First-principles data

Task: estimate the one-shot HSE06 on r²SCAN+rVV10 orbitals and geometries result for a slab model of the tetragonal Hf0.5Zr0.5O2 (001) surface (P42/nmc, free-standing, 6 cation layers) (Miller indices referred to a 3.6 × 3.6 × 5.2 Å cell, alternating Hf and Zr planes, 1 HF adsorbed per 26 Å² cell on each surface) (remark: not checked against measurements; the film left that phase as it relaxed, and what it became depends on the search).
Answer: surface excess energy per unit area relative to the parent crystal and gaseous HF at 0 K, averaged over both sides -0.236 J/m² and relative energy (references: bulk monoclinic P21/c and free HF, 0 K) 62.5 meV per cation